{"formula": "Cd1 Na1 Rb1 Se2", "sg": "#119", "case": "in the unit cell of RbNaCdS₂", "xc": "HSE03", "calculated band gap [eV]": 1.92}